Calculations on GePoTi (P4/nmm, No. 129) with r2SCAN+rVV10 yield a magnetic moment per atom of 0.00 Bohr magnetons per atom.
Calculations on BiCaLi (Pnma, No. 62) with HSE06+D3 yield a magnetic moment per atom of 0.00 Bohr magnetons per atom.
Calculations on AlF2MoNaO4 (P21/c, No. 14) with r²SCAN yield a magnetic moment per atom of 0.00 Bohr magnetons per atom.
With r2SCAN+rVV10, we obtain for Cl10Hf3 (C2/m, No. 12) a magnetic moment per atom of 0.00 Bohr magnetons per atom.
Calculations on O3PbTh (P4/mmm, No. 123) with r²SCAN yield a magnetic moment per atom of 0.20 Bohr magnetons per atom.
With r2SCAN+rVV10, we obtain for AgI2Li (I41/amd, No. 141) a magnetic moment per atom of 0.00 Bohr magnetons per atom.
Calculations on CuNbN2 (R-3m) with r²SCAN yield a magnetic moment per atom of 0.00 Bohr magnetons per atom.
Calculations on Hg3ZrTe2Br6 (C2/c) with r2SCAN+rVV10 yield a magnetic moment per atom of 0.00 Bohr magnetons per atom.
With r²SCAN, we obtain for LuAuPb (P63mc) a magnetic moment per atom of 0.00 Bohr magnetons per atom.
Calculations on N2NbSr (P4/nmm, No. 129) with r²SCAN yield a magnetic moment per atom of 0.00 Bohr magnetons per atom.
With r²SCAN, we obtain for CaW2O6 (Pmn21) a magnetic moment per atom of 0.00 Bohr magnetons per atom.
Calculations on AsBeLi2 (P4/nmm, No. 129) with r²SCAN yield a magnetic moment per atom of 0.00 Bohr magnetons per atom.
With HSE, we obtain for BeCl3K (R32, No. 155) a magnetic moment per atom of 0.00 Bohr magnetons per atom.
Calculations on LaSrTe2 (P4/nmm, No. 129) with GGA-PBE yield a magnetic moment per atom of 0.00 Bohr magnetons per atom.
Calculations on Tl2SeI2Br4 (I4/m) with r2SCAN+rVV10 yield a magnetic moment per atom of 0.00 Bohr magnetons per atom.
Calculations on NaTe (P63/mmc, No. 194) with r2SCAN+rVV10 yield a magnetic moment per atom of 0.00 Bohr magnetons per atom.
Calculations on Ba2BrN (R-3m, No. 166) with r2SCAN+rVV10 yield a magnetic moment per atom of 0.00 Bohr magnetons per atom.
Calculations on Al7Au8InNa2 (P1, No. 1) with r²SCAN yield a magnetic moment per atom of 0.00 Bohr magnetons per atom.
With HSE, we obtain for tellurium(IV) oxide (Fdd2, No. 43) a magnetic moment per atom of 0.00 Bohr magnetons per atom.
Calculations on BeBrN3 (P21/c, No. 14) with r²SCAN yield a magnetic moment per atom of 0.00 Bohr magnetons per atom.
With r²SCAN, we obtain for zinc hydroxide phosphate (Pnnm, No. 58) a magnetic moment per atom of 0.00 Bohr magnetons per atom.
Calculations on AcAuBi2 (P4/nmm) with r2SCAN+rVV10 yield a magnetic moment per atom of 0.00 Bohr magnetons per atom.
With r²SCAN, we obtain for Ga4Ir4La3 (I-43m, No. 217) a magnetic moment per atom of 0.00 Bohr magnetons per atom.
Calculations on LiCaTl (P-6m2) with r²SCAN yield a magnetic moment per atom of 0.00 Bohr magnetons per atom.
With r2SCAN+rVV10, we obtain for Cl4Cs3I3Pb2 (I4/mmm, No. 139) a magnetic moment per atom of 0.00 Bohr magnetons per atom.
Calculations on SrCdSi (P4/nmm) with rev-vdW-DF2 yield a magnetic moment per atom of 0.00 Bohr magnetons per atom.
Calculations on AlAs2Cs2Li (Ibam, No. 72) with r2SCAN+rVV10 yield a magnetic moment per atom of 0.00 Bohr magnetons per atom.
With r²SCAN, we obtain for LiBaTeF (P4/nmm) a magnetic moment per atom of 0.00 Bohr magnetons per atom.
With r2SCAN+rVV10, we obtain for BCsS2 (I4/mcm, No. 140) a magnetic moment per atom of 0.00 Bohr magnetons per atom.
With r2SCAN+rVV10, we obtain for NaTlO (C2/m) a magnetic moment per atom of 0.00 Bohr magnetons per atom.
With r2SCAN+rVV10, we obtain for H3KSe10Si4 (P-1, No. 2) a magnetic moment per atom of 0.00 Bohr magnetons per atom.
With r²SCAN, we obtain for Th2ReTc2Al (Cmcm) a magnetic moment per atom of 0.00 Bohr magnetons per atom.